crystal; space group; method; remark; formation energy per atom [eV/atom]; expt.
GeZnSi2O6; P3m1; HSE; doubtful: it includes the strain energy of another functional's geometry; -1.55; -
hexagonal NbC (niobium(IV) carbide); #194; OFR2; -; -0.69; NbC (Fm-3m): formation enthalpy = -134.9 kJ/mol (298 K)
rhombohedral CrFe3; #166; GGA-PBEsol; -; 0.06; -
TiRhCoGa; I-4m2; HSE; doubtful: it includes the strain energy of another functional's geometry; -0.89; -
ZrMo2Se4Te2; P3m1; r²SCAN+rVV10; -; -0.62; -
MgZn3S4; P-43m; GGA-PBEsol; -; -0.97; -
Ca3InNSb2; Immm; HSE; doubtful: it includes the strain energy of another functional's geometry; -0.85; -
InTe2; P63/mmc; rVV10; -; -0.05; -
monoclinic InAg2Sb; #11; PET-OMat-S (machine-learned potential); -; 0.03; -
orthorhombic PtCuPTe2; #36; MS2; doubtful: it includes the strain energy of another functional's geometry; -0.21; -
monoclinic Sc4AlSiNO8; #14; MACE-MPA-0 (machine-learned potential); -; -3.22; -
rhombohedral In3Al2N2Sb3; #160; HSE; doubtful: it includes the strain energy of another functional's geometry; 0.08; -
tetragonal Ge4SSe2Te; #121; r²SCAN-L; -; 0.12; -
trigonal BaBi2Se6; #162; SCAN; doubtful: it includes the strain energy of another functional's geometry; -0.46; -
Rb2PbTe2; Ibam; TPSS; doubtful: it includes the strain energy of another functional's geometry; -0.80; -
tetragonal CaReSb2; #129; GGA-PBEsol; -; -0.19; -